r2SCAN run on ThAsSe (P4/nmm) finished: Th 6d PDOS per atom integrated over occupied states = 2.5, Th 5f PDOS per atom integrated over occupied states = 0.6, mean energy of the filled thorium 5f states measured from the Fermi level = -2.66 eV, As 4s PDOS per atom integrated over occupied states = 1.6, mean energy of the filled arsenic 4s states measured from the Fermi level = -11.13 eV, As 4p PDOS per atom integrated over occupied states = 3.4
r²SCAN+rVV10 run on C17H11Cl2CuN3 (P-1) finished: Cu 3d PDOS per atom integrated over occupied states = 9.3, VBM-referenced center of mass of the occupied Cu 3d partial DOS = -2.35 eV, C 2p PDOS per atom integrated over occupied states = 2.7, VBM-referenced center of mass of the occupied C 2p partial DOS = -5.44 eV, N 2p PDOS per atom integrated over occupied states = 3.5, VBM-referenced center of mass of the occupied N 2p partial DOS = -5.27 eV